Calculated properties

SG4 run on LaNi2GeN (100) [Cmcm, orthorhombic], slab thickness = 7.3 Å finished: density of states within about 0.2 eV of the Fermi level = 0.662 states/eV per atom
v2-sregTM run on magnesium yttrium platinum silicide (MgYPt2Si2) [P-3m1, trigonal], (11-20) slab, slab thickness = 4.2 Å finished: density of states within about 0.2 eV of the Fermi level = 0.617 states/eV per atom
r2SCAN meta-GGA run on magnesium gold germanide (Mg5Au4Ge) [P4/mmm, tetragonal], (110) slab, slab thickness = 9.2 Å finished: density of states within about 0.2 eV of the Fermi level = 0.343 states/eV per atom
r2SCAN meta-GGA run on Fr3Bi, (110) film, about 10 Å thick, with Na for the outermost Fr (remark: doubtful) finished: density of states within about 0.2 eV of the Fermi level = 0.529 states/eV per atom
r2SCAN+rVV10 run on Ca-Mg-Cu compound CaMg2Cu4 [I4/mmm, tetragonal], (100) slab, slab thickness = 6.6 Å (remark: doubtful) finished: density of states within about 0.2 eV of the Fermi level = 0.480 states/eV per atom
vdW-DF-cx run on calcium zinc aluminum silicide (CaZn2AlSi), (100) slab, ~12 Å slab cut parallel to {100} of the tetragonal parent structure, with Ba occupying the outermost Ca sites (remark: doubtful) finished: density of states within about 0.2 eV of the Fermi level = 0.345 states/eV per atom
r2SCAN meta-GGA run on Ta-Mn compound TaMn [Pm-3m, cubic] finished: density of states within about 0.2 eV of the Fermi level = 0.219 states/eV per atom, mean Fermi velocity = 7.182 10⁵ m/s
HSEsol run on Mg-Zn compound Mg5Zn4 [I4/mmm, tetragonal], (100) slab, slab thickness = 8.7 Å (remark: doubtful) finished: density of states within about 0.2 eV of the Fermi level = 0.404 states/eV per atom
GGA-PBEsol run on Sc4GeS3, (100) slab, ca. 8 Å thick, outermost scandium exchanged for indium finished: density of states within about 0.2 eV of the Fermi level = 0.303 states/eV per atom
r2SCAN+rVV10 run on Sc2Ni6Si [C2/m] finished: density of states within about 0.2 eV of the Fermi level = 0.533 states/eV per atom
r2SCAN meta-GGA run on Zn-In compound Zn2In3 [P4/mbm, tetragonal] finished: density of states within about 0.2 eV of the Fermi level = 0.387 states/eV per atom
r2SCAN+SOC run on Ca-Y-Pt compound CaYPt2 [Amm2, orthorhombic], (010) slab, slab thickness = 9.6 Å finished: density of states within about 0.2 eV of the Fermi level = 0.537 states/eV per atom
r2SCAN+D3(BJ) run on Sc-Rh-Pt-Sn compound ScRhPtSn [I-4m2, tetragonal] finished: density of states within about 0.2 eV of the Fermi level = 0.322 states/eV per atom, mean Fermi velocity = 3.451 10⁵ m/s
GGA-PBEsol run on La-Au-Ag compound La3AuAg3 [Imm2, orthorhombic] finished: density of states within about 0.2 eV of the Fermi level = 0.905 states/eV per atom
r2SCAN meta-GGA run on Ba-Pd-In compound Ba3Pd7In2 [C2/m, monoclinic], (100) slab, slab thickness = 14.0 Å finished: density of states within about 0.2 eV of the Fermi level = 0.476 states/eV per atom
GGA-PBEsol run on Ir-Au-Zn compound Ir2AuZn3 [P4/mmm, tetragonal], (101) slab, slab thickness = 11.6 Å finished: density of states within about 0.2 eV of the Fermi level = 0.463 states/eV per atom
r2SCAN+SOC run on hafnium indium nitride (Hf2InN) [R3m, rhombohedral] finished: density of states within about 0.2 eV of the Fermi level = 0.357 states/eV per atom, mean Fermi velocity = 4.946 10⁵ m/s
r2SCAN+SOC run on MnP-type PdGe [Pnma], (110) surface, 7.6 Å film (remark: doubtful) finished: density of states within about 0.2 eV of the Fermi level = 0.413 states/eV per atom
r2SCAN meta-GGA run on Ba-Pt compound BaPt3 [R-3m, rhombohedral], (10-10) slab, slab thickness = 5.2 Å finished: density of states within about 0.2 eV of the Fermi level = 0.724 states/eV per atom
GGA-PBEsol run on palladium sulfide (Pd3S2) [R32, rhombohedral] finished: density of states within about 0.2 eV of the Fermi level = 0.343 states/eV per atom
GGA-PBEsol run on palladium nickel boride (PdNi2B) [Cmcm, orthorhombic], (001) slab, slab thickness = 10.0 Å finished: density of states within about 0.2 eV of the Fermi level = 0.666 states/eV per atom
DFT-LDA run on In4PAs3 [R-3m], (11-20) surface, 4.0 Å film finished: density of states within about 0.2 eV of the Fermi level = 0.342 states/eV per atom
AM05 run on Ti-Pt compound TiPt5 [Cmmm, orthorhombic] finished: density of states within about 0.2 eV of the Fermi level = 0.816 states/eV per atom
GGA-PBEsol run on La-Ir-Ni-Sn compound La3IrNi2Sn3 [P-62m, hexagonal], (10-10) slab, slab thickness = 6.4 Å finished: density of states within about 0.2 eV of the Fermi level = 0.819 states/eV per atom
r2SCAN meta-GGA run on Nb-Mo-Ru compound Nb6Mo5Ru [Immm, orthorhombic], (001) slab, slab thickness = 13.5 Å finished: density of states within about 0.2 eV of the Fermi level = 0.694 states/eV per atom
MS-PBEl run on NbRh2Al3 [P4/mmm], (110) surface, 8.3 Å film finished: density of states within about 0.2 eV of the Fermi level = 0.625 states/eV per atom
N12 run on Ta-Cr compound Ta7Cr6 [R-3m, rhombohedral], (10-11) slab, slab thickness = 12.6 Å finished: density of states within about 0.2 eV of the Fermi level = 1.085 states/eV per atom
HSE06 hybrid DFT run on scandium bismuth telluride (Sc3BiTe2) [I4/mmm, tetragonal], (110) slab, slab thickness = 11.7 Å finished: density of states within about 0.2 eV of the Fermi level = 0.506 states/eV per atom
r2SCAN meta-GGA run on SrIr2Si2 [P4/nmm], (100) surface, 6.2 Å film finished: density of states within about 0.2 eV of the Fermi level = 0.430 states/eV per atom
HSE06 hybrid DFT run on Sc-Hf-Co-Zn compound ScHfCoZn [P4mm, tetragonal], (110) slab, slab thickness = 4.5 Å finished: density of states within about 0.2 eV of the Fermi level = 0.388 states/eV per atom, largest spin moment on one atom = 1.621 μB
r2SCAN meta-GGA run on Ti-Nb-Mo compound TiNb2Mo3 [Amm2, orthorhombic], (010) slab, slab thickness = 9.1 Å finished: density of states within about 0.2 eV of the Fermi level = 0.985 states/eV per atom
r2SCAN meta-GGA run on Ba2CaIn2Sb4 [C2/m] finished: density of states within about 0.2 eV of the Fermi level = 0.190 states/eV per atom